CCrNbSi [R3m, rhombohedral], 4.5 GPa; DFT-PBEsol; net magnetization 0.02 μ_B/atom
Hg2STe [R-3m, rhombohedral]; vdW-DF-cx; Fermi-level density of states 0.543 states/eV per atom
CaP2Pd2 [I4/mmm, tetragonal], +2% isotropic strain within the (001) plane; DFT-PBE; average DOS within approximately ±0.2 eV of the Fermi level 0.348 states/eV per atom
MoW6 [Fmmm, orthorhombic], +2% isotropic strain within the (010) plane; DFT-PBEsol; largest W–ligand distance in the first coordination shell 2.790 angstrom; strain perpendicular to the (010) plane -1.697 %